{"compound": "NbWTe4", "space_group": "P-6m2", "system": "phosphorus atom occupying a tellurium lattice site (next to 3 W), 1 in every 16 substituted", "method": "rev-vdW-DF2", "remark": "doubtful: the average over energy may be far from the value at the Fermi level itself, and can even change the other way", "near-Fermi-level density of states (DOS, window half-width ≈ 0.4 eV) [states/eV per atom]": 0.543}
{"compound": "W2PtAl5", "space_group": "P4/mmm", "system": "zinc atom occupying an aluminum lattice site (next to 8 Al and 4 W), 1 in every 20 substituted", "method": "optB88-vdW", "remark": "doubtful: the average over energy may be far from the value at the Fermi level itself, and can even change the other way", "near-Fermi-level density of states (DOS, window half-width ≈ 0.4 eV) [states/eV per atom]": 0.512}